Compound	Case	Functional	Remark	Initial state energy (EIS) with respect to the isolated neutral DB, gaseous H2 and a hole at the GaAs valence band edge [eV]	Activated-complex energy relative to an isolated uncharged dangling bond, H2 in vacuum and a hole at the GaAs valence-band top [eV]	Final-state energy minus the summed energies of the lone neutral dangling bond, gas-phase H2 and a hole at the GaAs valence band edge [eV]
As3≡Ga• dangling bond near the HfO2/GaAs(110) interface	1.0 Å into the GaAs from interface 2, the lower (110) face of GaAs against HfO2, total charge +1, reaction: Ga-H + H in a bond of the channel → bare Ga + H2	HISS	one path at one site in one model; the bonds that change differ from those named; not checked against measurements	-1.63	-0.32	-1.16
As dangling bond (back-bonded to two Ga) near the Al2O3/As-terminated GaAs(001) interface	0.7 Å into the GaAs from interface 1, the upper As-terminated (001) face of GaAs against Al2O3, total charge +1, reaction: As-H + H on an anion → bare As + H2	HSE	one path at one site in one model; the bonds that change differ from those named; not checked against measurements	0.95	1.16	-0.92